With r²SCAN, we obtain for the ruthenium-containing Σ = 3 (112)[11̄0] symmetrical tilt boundary in face-centred cubic Cu (with 1.6 solute atoms per square nanometre) (remark: this method missed its lab check) a solute segregation energy from its most stable site in bulk Cu to the most favourable segregation site (negative for exothermic segregation) of -0.08 eV.